Computed values

r²SCAN+D3(BJ) gives a sheet of Ni2AsSe2 [P63/mmc] (2 layers) an avg. NN distance r$_{NN}$ of 2.372 Å, a vertical distance between the top and bottom atoms of 12.37 Å and an average interlayer distance d of 7.547 Å.